First-principles data

LaAu4Ge2 (space group Cmmm) by r2SCAN => L* (CIELAB colour) 79, colour parameter a* -2, CIE b* 4, CIELAB chroma C* 4
SrCu2Au3 (space group P6/mmm) by r2SCAN => absorptive part of the interband relative permittivity at 3 eV 7.7, absorptive part of the interband relative permittivity at 5 eV 3.9
ThNAt (space group P4/nmm) by r2SCAN shifted to the HSE06 gap+SOC => direct optical absorption onset E_onset at 1 μm⁻¹ 3.32 eV, theoretical onset–gap separation (E_onset − E_gap) 0.49 eV, direct optical absorption onset E_onset at 10 μm⁻¹ 3.72 eV, direct absorption coefficient at 589 nm 0.00 per μm, η_max of an ideal 0.5 μm thick solar cell (direct transitions only) 2.6 %
Pd9Al2Te (space group P4/mmm) by r2SCAN => Fermi-level DOS projected onto Pd 4d orbitals (per eV per Pd atom) 0.69, Fermi-level DOS projected onto Al 3p orbitals (per eV per Al atom) 0.087, Fermi-level DOS projected onto Te 5s orbitals (per eV per Te atom) 0.045, Fermi-level DOS projected onto Te 5p orbitals (per eV per Te atom) 0.67